First-principles data

r2SCAN+rVV10 run on α-cristobalite SiO₂(101) surface with 4.9 single silanol groups/nm², reaction O-H* + POCl3 → O-POCl2* + HCl (first ligand exchange), 1.63 nm² supercell (remark: so low a frequency is only rough) finished: lower bound on the imaginary frequency of the transition state = 191 cm⁻¹
r2SCAN+rVV10 run on H/Si(001)-(2×1) surface, reaction GeH3SiH3(g) + H* → SiH3* + GeH4(g) (exchange with a surface group; the molecule's Si atom gives one of its own H atoms to the leaving group, and takes the surface's) at a surface Ge atom next to Si, 2.36 nm² supercell (remark: so low a frequency is only rough) finished: lower bound on the imaginary frequency of the transition state = 125 cm⁻¹
r2SCAN+rVV10 run on (001)-oriented Si with an otherwise Cl-saturated 2×1 surface reconstruction, reaction C2H2(g) → C2H2* (addition to dangling bonds; one C atom bonds to each site) at the two atoms of one dimer (bare Si and bare Si), 2.36 nm² supercell (remark: so low a frequency is only rough) finished: lower bound on the imaginary frequency of the transition state = 81 cm⁻¹
r2SCAN+rVV10 run on OH/H-terminated GaAs(110) (OH on every top Ga, H on every top As), etch step *Ga + *OH + HCl(g) + H2O(g) → *Ga-Cl + H2O(g) + H2O(g) (HCl turning OH into H2O, with H2O as the proton's relay), 1.35 nm² surface cell (remark: the saddle covers only a later part of the step; the saddle may be that of another motion; the surface is metastable, as it has a lower form) finished: lower bound on the imaginary frequency of the transition state = 31 cm⁻¹
r2SCAN+rVV10 run on fluorinated wurtzite ZnO(101̄0) at an F density of 11.9 per square nanometre, etch step *ZnF + *O + HF(g) + HF(g) → *ZnF-F + *O-H + HF(g), where F is shared with Zn and Zn (HF splitting its H-F bond over ZnF and O, with a second HF as the proton's relay), initial Zn coordination: O at 1.88, O at 1.93, O at 1.99, F at 2.05 Å, lateral cell area 1.34 nm² (remark: the saddle covers only a later part of the step; the saddle may be that of another motion; the surface is metastable, as it has a lower form; so low a frequency is only rough) finished: lower bound on the imaginary frequency of the transition state = 22 cm⁻¹